Simulation summary

## C17H11Cl2CuN3 (P-1)
r2SCAN+rVV10 results
Vzz at the Cu nucleus: -14.4 ×10²¹ V/m²
copper electric field gradient (EFG) asymmetry parameter: 0.80
magnitude of e²qQ/h at the Cu site: 76.6 MHz
highest nuclear quadrupole resonance frequency of copper: 42.2 MHz

## CsTi2Br9 (P2/c)
r2SCAN+rVV10 results
Vzz at the Cs nucleus: 1.38 ×10²¹ V/m²
cesium electric field gradient (EFG) asymmetry parameter: 0.44
magnitude of e²qQ/h at the Cs site: 0.115 MHz
highest nuclear quadrupole resonance frequency of cesium: 0.024 MHz
Vzz at the Ti nucleus: 1.07 ×10²¹ V/m²
titanium electric field gradient (EFG) asymmetry parameter: 0.50

## TaMo2Cr (P4mm)
r²SCAN results
Vzz at the Ta nucleus: 3.15 ×10²¹ V/m²
tantalum electric field gradient (EFG) asymmetry parameter: 0.00
magnitude of e²qQ/h at the Ta site: 241 MHz
highest nuclear quadrupole resonance frequency of tantalum: 51.7 MHz
Vzz at the Cr nucleus: -1.08 ×10²¹ V/m²
chromium electric field gradient (EFG) asymmetry parameter: 0.00

## Ca2Ag2In (C2/c)
r²SCAN results
Vzz at the Ca nucleus: 0.75 ×10²¹ V/m²
calcium electric field gradient (EFG) asymmetry parameter: 0.37
magnitude of e²qQ/h at the Ca site: 0.735 MHz
highest nuclear quadrupole resonance frequency of calcium: 0.155 MHz
Vzz at the Ag nucleus: 12.8 ×10²¹ V/m²
silver electric field gradient (EFG) asymmetry parameter: 0.09

## C5H5NO2 (P212121)
r2SCAN+rVV10 results
Vzz at the N nucleus: -4.42 ×10²¹ V/m²
nitrogen electric field gradient (EFG) asymmetry parameter: 0.58
magnitude of e²qQ/h at the N site: 2.18 MHz
highest nuclear quadrupole resonance frequency of nitrogen: 1.96 MHz

## Pd2IrTe4 (C2/m)
r²SCAN results
Vzz at the Pd nucleus: 1.66 ×10²¹ V/m²
palladium electric field gradient (EFG) asymmetry parameter: 0.22
magnitude of e²qQ/h at the Pd site: 26.5 MHz
highest nuclear quadrupole resonance frequency of palladium: 7.87 MHz

## Sc2MgPd2Zn2 (C2/m)
r²SCAN results
Vzz at the Sc nucleus: -2.09 ×10²¹ V/m²
scandium electric field gradient (EFG) asymmetry parameter: 0.12
magnitude of e²qQ/h at the Sc site: 11.1 MHz
highest nuclear quadrupole resonance frequency of scandium: 2.37 MHz
Vzz at the Mg nucleus: 2.92 ×10²¹ V/m²
magnesium electric field gradient (EFG) asymmetry parameter: 0.23

## BaCaSi (Pnma)
r²SCAN results
Vzz at the Ba nucleus: 7.79 ×10²¹ V/m²
barium electric field gradient (EFG) asymmetry parameter: 0.39
magnitude of e²qQ/h at the Ba site: 44.5 MHz
highest nuclear quadrupole resonance frequency of barium: 22.8 MHz
Vzz at the Ca nucleus: -0.32 ×10²¹ V/m²
calcium electric field gradient (EFG) asymmetry parameter: 0.30

## RbF·2H2O (Pmc21)
r2SCAN+rVV10 results
Vzz at the Rb nucleus: -2.07 ×10²¹ V/m²
rubidium electric field gradient (EFG) asymmetry parameter: 0.47
magnitude of e²qQ/h at the Rb site: 6.69 MHz
highest nuclear quadrupole resonance frequency of rubidium: 3.47 MHz
Vzz at the F nucleus: 1.28 ×10²¹ V/m²
fluorine electric field gradient (EFG) asymmetry parameter: 0.57

## Sr4BiI5 (C2/m)
r2SCAN+rVV10 results
Vzz at the Bi nucleus: 4.21 ×10²¹ V/m²
bismuth electric field gradient (EFG) asymmetry parameter: 0.89
magnitude of e²qQ/h at the Bi site: 43.0 MHz
highest nuclear quadrupole resonance frequency of bismuth: 6.68 MHz

## YZrRh2 (P4/mmm)
r²SCAN results
Vzz at the Y nucleus: -4.78 ×10²¹ V/m²
yttrium electric field gradient (EFG) asymmetry parameter: 0.00
Vzz at the Zr nucleus: 0.54 ×10²¹ V/m²
zirconium electric field gradient (EFG) asymmetry parameter: 0.00
magnitude of e²qQ/h at the Zr site: 2.30 MHz
highest nuclear quadrupole resonance frequency of zirconium: 0.690 MHz

## Mg3GeN (Pm-3m)
r²SCAN results
Vzz at the Mg nucleus: -4.03 ×10²¹ V/m²
magnesium electric field gradient (EFG) asymmetry parameter: 0.00
magnitude of e²qQ/h at the Mg site: 19.4 MHz
highest nuclear quadrupole resonance frequency of magnesium: 5.82 MHz
Vzz at the Ge nucleus: 0.00 ×10²¹ V/m²
Vzz at the N nucleus: 0.00 ×10²¹ V/m²

## C6H18AsCl2NSi2 (P-1)
r2SCAN+rVV10 results
Vzz at the N nucleus: -5.48 ×10²¹ V/m²
nitrogen electric field gradient (EFG) asymmetry parameter: 0.77
magnitude of e²qQ/h at the N site: 2.71 MHz
highest nuclear quadrupole resonance frequency of nitrogen: 2.55 MHz
Vzz at the As nucleus: -30.9 ×10²¹ V/m²
arsenic electric field gradient (EFG) asymmetry parameter: 0.21

## V4OF11 (P1)
r2SCAN+U results
Vzz at the O nucleus: -0.72 ×10²¹ V/m²
oxygen electric field gradient (EFG) asymmetry parameter: 0.69
magnitude of e²qQ/h at the O site: 0.444 MHz
highest nuclear quadrupole resonance frequency of oxygen: 0.124 MHz

## Mg5Bi (R32)
r²SCAN results
Vzz at the Bi nucleus: -7.16 ×10²¹ V/m²
bismuth electric field gradient (EFG) asymmetry parameter: 0.00
magnitude of e²qQ/h at the Bi site: 73.0 MHz
highest nuclear quadrupole resonance frequency of bismuth: 12.2 MHz

## K2NaScI6 (R3)
r2SCAN+rVV10 results
Vzz at the Na nucleus: 0.108 ×10²¹ V/m²
sodium electric field gradient (EFG) asymmetry parameter: 0.00
magnitude of e²qQ/h at the Na site: 0.271 MHz
highest nuclear quadrupole resonance frequency of sodium: 0.135 MHz
Vzz at the Sc nucleus: 0.13 ×10²¹ V/m²
scandium electric field gradient (EFG) asymmetry parameter: 0.00

## TlLa(SO4)2 (R-3m)
r²SCAN results
Vzz at the S nucleus: 0.76 ×10²¹ V/m²
sulfur electric field gradient (EFG) asymmetry parameter: 0.00
magnitude of e²qQ/h at the S site: 1.27 MHz
highest nuclear quadrupole resonance frequency of sulfur: 0.635 MHz

## TiVAs2 (P-3m1)
r²SCAN results
Vzz at the Ti nucleus: -4.41 ×10²¹ V/m²
titanium electric field gradient (EFG) asymmetry parameter: 0.02
magnitude of e²qQ/h at the Ti site: 26.4 MHz
highest nuclear quadrupole resonance frequency of titanium: 5.65 MHz
Vzz at the V nucleus: -2.04 ×10²¹ V/m²
vanadium electric field gradient (EFG) asymmetry parameter: 0.02

## AcRePO (P4/nmm)
r²SCAN results
Vzz at the P nucleus: -3.32 ×10²¹ V/m²
phosphorus electric field gradient (EFG) asymmetry parameter: 0.00
Vzz at the O nucleus: 1.43 ×10²¹ V/m²
oxygen electric field gradient (EFG) asymmetry parameter: 0.00
magnitude of e²qQ/h at the O site: 0.888 MHz
highest nuclear quadrupole resonance frequency of oxygen: 0.266 MHz

## LiThAsO (P4/nmm)
r²SCAN results
Vzz at the O nucleus: 0.45 ×10²¹ V/m²
oxygen electric field gradient (EFG) asymmetry parameter: 0.00
magnitude of e²qQ/h at the O site: 0.281 MHz
highest nuclear quadrupole resonance frequency of oxygen: 0.084 MHz

## YHfTiIr2 (I-4m2)
r²SCAN results
Vzz at the Y nucleus: 4.46 ×10²¹ V/m²
yttrium electric field gradient (EFG) asymmetry parameter: 0.00
Vzz at the Hf nucleus: 16.4 ×10²¹ V/m²
hafnium electric field gradient (EFG) asymmetry parameter: 0.00
magnitude of e²qQ/h at the Hf site: 1335 MHz
highest nuclear quadrupole resonance frequency of hafnium: 286 MHz

## K2ScHBr6 (P-1)
r2SCAN+rVV10 results
Vzz at the K nucleus: 1.20 ×10²¹ V/m²
potassium electric field gradient (EFG) asymmetry parameter: 0.49
magnitude of e²qQ/h at the K site: 1.75 MHz
highest nuclear quadrupole resonance frequency of potassium: 0.906 MHz
Vzz at the Sc nucleus: 2.77 ×10²¹ V/m²
scandium electric field gradient (EFG) asymmetry parameter: 0.43

## CaLaMnCrO6 (Pc)
r2SCAN+U results
Vzz at the Ca nucleus: -2.00 ×10²¹ V/m²
calcium electric field gradient (EFG) asymmetry parameter: 0.52
magnitude of e²qQ/h at the Ca site: 1.97 MHz
highest nuclear quadrupole resonance frequency of calcium: 0.411 MHz
Vzz at the La nucleus: -9.36 ×10²¹ V/m²
lanthanum electric field gradient (EFG) asymmetry parameter: 0.63

## ZrTiMn (Imma)
r²SCAN results
Vzz at the Zr nucleus: 1.44 ×10²¹ V/m²
zirconium electric field gradient (EFG) asymmetry parameter: 0.06
magnitude of e²qQ/h at the Zr site: 6.12 MHz
highest nuclear quadrupole resonance frequency of zirconium: 1.83 MHz
Vzz at the Ti nucleus: 0.61 ×10²¹ V/m²
titanium electric field gradient (EFG) asymmetry parameter: 0.48

## Ca4Mg3Cu (P4/mmm)
r²SCAN results
Vzz at the Cu nucleus: -0.24 ×10²¹ V/m²
copper electric field gradient (EFG) asymmetry parameter: 0.00
magnitude of e²qQ/h at the Cu site: 1.26 MHz
highest nuclear quadrupole resonance frequency of copper: 0.632 MHz

## C6H2Cl2INO2 (Pnma)
r2SCAN+rVV10 results
Vzz at the O nucleus: -22.3 ×10²¹ V/m²
oxygen electric field gradient (EFG) asymmetry parameter: 0.56
magnitude of e²qQ/h at the O site: 13.8 MHz
highest nuclear quadrupole resonance frequency of oxygen: 3.92 MHz
Vzz at the N nucleus: -2.27 ×10²¹ V/m²
nitrogen electric field gradient (EFG) asymmetry parameter: 0.21

## C10H13BrO4S (P-1)
r2SCAN+rVV10 results
Vzz at the S nucleus: 1.03 ×10²¹ V/m²
sulfur electric field gradient (EFG) asymmetry parameter: 0.93
magnitude of e²qQ/h at the S site: 1.72 MHz
highest nuclear quadrupole resonance frequency of sulfur: 0.978 MHz
Vzz at the Br nucleus: 77.5 ×10²¹ V/m²
bromine electric field gradient (EFG) asymmetry parameter: 0.03

## Sc3Cu9Ga2 (Immm)
r²SCAN results
Vzz at the Ga nucleus: 6.00 ×10²¹ V/m²
gallium electric field gradient (EFG) asymmetry parameter: 0.91
magnitude of e²qQ/h at the Ga site: 24.8 MHz
highest nuclear quadrupole resonance frequency of gallium: 14.0 MHz

## Fe5Se4 (I4/m)
r²SCAN results
Vzz at the Se nucleus: -14.6 ×10²¹ V/m²
selenium electric field gradient (EFG) asymmetry parameter: 0.44

## La3AsO6 (Cmc21)
r²SCAN results
Vzz at the As nucleus: -24.2 ×10²¹ V/m²
arsenic electric field gradient (EFG) asymmetry parameter: 0.00
magnitude of e²qQ/h at the As site: 182 MHz
highest nuclear quadrupole resonance frequency of arsenic: 90.8 MHz

## Cs2OsCl4F2 (I4/mmm)
r2SCAN+rVV10 results
Vzz at the Cs nucleus: -5.72 ×10²¹ V/m²
cesium electric field gradient (EFG) asymmetry parameter: 0.00
magnitude of e²qQ/h at the Cs site: 0.474 MHz
highest nuclear quadrupole resonance frequency of cesium: 0.102 MHz
Vzz at the Cl nucleus: 17.5 ×10²¹ V/m²
chlorine electric field gradient (EFG) asymmetry parameter: 0.37

## SrY2S3 (Immm)
r²SCAN results
Vzz at the Sr nucleus: -2.92 ×10²¹ V/m²
strontium electric field gradient (EFG) asymmetry parameter: 0.50
magnitude of e²qQ/h at the Sr site: 21.6 MHz
highest nuclear quadrupole resonance frequency of strontium: 3.52 MHz
Vzz at the Y nucleus: 2.77 ×10²¹ V/m²
yttrium electric field gradient (EFG) asymmetry parameter: 0.01